Crystal  Symmetry  System  Theory  Average lattice thermal conductivity at 300 K (r2SCAN+rVV10) [W/(m K)]  Smallest eigenvalue of the κ_L tensor at 300 K (r2SCAN-BTE) [W/(m K)]  κ_L anisotropy (max/min) at 300 K from the r²SCAN phonon BTE  Average frequency-normalised phonon linewidth at 300 K (Boltzmann transport, r2SCAN) [%]  Fractional contribution of intermode tunnelling to κ_ph at T = 300 K from the phonon Boltzmann equation in r2SCAN [%]
Sc2O2Se  #164  temperature: 300  Boltzmann equation in r²SCAN+rVV10  13.6  11.98  1.20  1.29  1.05
ScSiSe3  #162  temperature: 300  Boltzmann equation in r²SCAN+rVV10  7.8  1.83  5.90  0.90  2.00
MoOS  #160  temperature: 300  Boltzmann equation in r²SCAN+rVV10  75.2  3.75  29.59  0.30  0.04
CuGaGe2N4  #82  temperature: 300  Boltzmann equation in r²SCAN+rVV10  23.6  21.85  1.24  0.71  0.50
BaIn2Te4  Cccm  temperature: 300  Boltzmann equation in r²SCAN+rVV10  1.46  1.15  1.73  1.70  5.00
Zn2TeSe  I-42d  temperature: 300  Boltzmann equation in r²SCAN+rVV10  11.6  11.47  1.02  0.95  1.68
AsP  #36  temperature: 300  Boltzmann equation in r²SCAN+D4  24.1  4.13  11.58  0.38  0.10
CsRbCdSnTe4  #43  temperature: 300  Boltzmann equation in r²SCAN+rVV10  0.27  0.20  1.93  5.97  35.88